Calculated properties

[r2SCAN+rVV10] Bi1 Na1 Se2(21-34) (space group R-3m): surface energy σ = 0.49 J m-2
[r2SCAN+rVV10] Ca1 Ge1 Te2 (space group P4/mmm): density ρ = 5.19 g cm⁻³, atomization energy per atom = 3.72 eV per atom
[PBEsol] LaB2C2 (space group P4/mbm), (001) surface: work function = 2.31 eV
[AMSET without the carriers' screening of phonons (r2SCAN's bands fitted to HSE06's, with spin-orbit coupling)] As1 P3 Si2 Zn2 (space group C2): hole mobility at 600 K (AMSET) = 104 cm²/(V s), AMSET thermopower at 600 K for 10¹⁹ cm⁻³ hole doping = 392 uV/K, μh (AMSET, 600 K, second-best axis) = 95 cm²/(V s), inverse hole lifetime due to polar phonons in the impurity-free crystal at 600 K = 30.6 per ps, fraction of hole scattering due to polar phonons in the pure crystal at 600 K = 90 %, hole conductivity σp from AMSET (10¹⁹ holes/cm³, 600 K) = 91 S/cm
[r2SCAN] C1 Cr2 Si2 Th1 (space group P4/mmm) (remark: the magnetic order is undecided): total magnetic moment per atom = 0.00 μB/atom
[r2SCAN] Ga1 P1 Zr4 (space group P4/mcc): density ρ = 6.66 g cm⁻³, decomposition energy (negative if stable) = 26 meV atom⁻¹, atomization energy per atom = 5.70 eV per atom, DOS at EF = 0.54 per eV per atom
[r2SCAN+rVV10] fergusonite LaNbO4: maximum M2 (longitudinal acoustic mode) = 6.20 10⁻¹⁵ s³/kg, highest value of the Brillouin figure n⁷p²/(ρv) = 241 10⁻⁹ m² s/kg, orientation-averaged dn/dp = 6.49 10⁻³ per GPa, stress-optical constant C_max = 10.33 per TPa
[r2SCAN] B1 Co2 Er1 Fe2 (space group Cmm2): average volume per atom = 12.7 Å3/atom